Calculated properties

When BaCa4Si3 (space group P4/mmm) is calculated with DFT (r2SCAN), the mean Bader charge (Ba) is 1.16 e, the mean Bader charge (Ca) is 1.30 e and the mean Bader charge (Si) is -2.12 e.
We ran r2SCAN+rVV10 shifted to the HSE06 gap on stannous phosphite (space group Cc) and found that its refractive index at 589 nm (at 52° from a) is 1.89, its refractive index at 589 nm (along b) is 1.94 and its refractive index at 589 nm (at 19° from c) is 1.95.
We ran DFT (r2SCAN) on Sc$_3$Sn (space group Pm-3m) and found that its formation energy is -0.50 eV per atom.
When GaIn$_2$Sr$_6$ (space group Fmmm) is calculated with DFT (r2SCAN), the unscreened plasma energy of free electrons is 3.76 eV, the least unscreened plasma energy over polarisations is 3.65 eV, the lowest plasmon is 9.43 eV, the plasmonic quality −ε1/ε2 at 633 nm is 1.2, the sunlight absorbed by an opaque piece is 36 % and the daylight through a 10 nm film is 56 %.
We ran r2SCAN+rVV10 on KAuNpS3 (space group Cmcm) and found that its energy above hull is 0.0 meV/atom, its cohesive energy is 4.52 eV/atom, its density is 6.50 g/cm³ and its formation energy with spin-orbit coupling is -1.366 eV/atom.
When NiO$_6$Pt$_3$ (space group Cmmm) is calculated with r2SCAN+U, the mean Bader basin volume (Ni) is 9.7 Å³, the mean Bader basin volume (Pt) is 14.2 Å³ and the mean Bader basin volume (O) is 9.9 Å³.
When Rh$_3$Th$_7$ (space group P6$_3$mc) is calculated with DFT (r2SCAN), the permittivity at 633 nm (ε1) is -16 and the permittivity at 633 nm (ε2) is 24.
When C11H6ClN4O3Re (space group P-1) is calculated with r2SCAN+rVV10, the calculated least direct gap is 1.59 eV and the calculated band gap with spin-orbit coupling is 1.46 eV.
When Ni$_5$Sc$_4$Zn (space group P4/mmm) is calculated with DFT (r2SCAN), the colour CIELAB (L*) is 69, the colour CIELAB (a*) is 4, the colour CIELAB (b*) is 0.00 and the colour CIELAB (C*) is 4.
We ran DFT (r2SCAN) on Ag$_5$Ga$_4$ (space group I4/mmm) and found that its mean Bader charge (Ag) is -0.09 e and its mean Bader charge (Ga) is 0.11 e.
We ran DFT (r2SCAN) on Ba4Cu3Al (space group Pmm2) and found that its formation energy is -0.02 eV per atom.
We ran r2SCAN+U on CoF$_6$FeFr (space group Imma) and found that its site moments (Co) is -2.61 μB and its site moments (Fe) is 4.07 μB.